Calculated properties

We ran HSE06 hybrid DFT on intermetallic WCoNiCu (Pmmm) and found that its calculated E_gap is 0.00 eV. When intermetallic FeNi5 (P4/mmm) is calculated with DFT (PBEsol), the calculated E_gap is 0.00 eV. When the zirconium platinum sulfide ZrPtS4 (P2/m) is calculated with HSE06+D3, the calculated E_g (direct) is 1.871 eV and the harmonic mean of the directional hole effective masses is 0.573 m0. We ran DFT (PBEsol) on InGa3Al2As2Sb4 (P1) (P1 order with 50% unlike pairs) and found that its atomic volume is 27.6 Å³ per atom.